DFT results

Mg16PS15 in No. 42 by r²SCANh => mean atomic volume 22.8 Å³ per atom
Zn3BeSe4 in No. 215 by LDA => mean atomic volume 20.2 Å³ per atom
Zr5InBi3 in No. 193 by r2SCAN => mean atomic volume 23.1 Å³ per atom
Mg3HgO4 in Pmn21 by HSE06 => mean atomic volume 13.0 Å³ per atom
Ba12La7ScTi8Nb8O60 in P3m1 by r2SCAN => mean atomic volume 13.4 Å³ per atom
VSe5 in No. 12 by r²SCAN+rVV10 => mean atomic volume 24.2 Å³ per atom
Sc2TiO5 in No. 62 by r2SCAN => mean atomic volume 11.6 Å³ per atom
ordered Mg3In0.125Al1.875N4 in No. 1 by r²SCANh => mean atomic volume 10.9 Å³ per atom
Mn4Ru3Ga2 in No. 2 by r2SCAN => mean atomic volume 13.8 Å³ per atom
FeZrI6 in No. 163 by r²SCAN+rVV10 => mean atomic volume 36.7 Å³ per atom
BaPtIn6 in No. 123 by r2SCAN => mean atomic volume 26.5 Å³ per atom
BiIn28Ga3O48 in No. 2, no spin by r2SCAN => mean atomic volume 12.9 Å³ per atom
Cs3VSe4 in No. 217 by r2SCAN => mean atomic volume 40.0 Å³ per atom
NaGeSiN3 in No. 8 by HSE06+D3 => mean atomic volume 11.0 Å³ per atom
HgCd3 in P63/mmc by r2SCAN => mean atomic volume 22.4 Å³ per atom
monoclinic double perovskite Sr2DyTaO6 by r2SCAN => mean atomic volume 14.1 Å³ per atom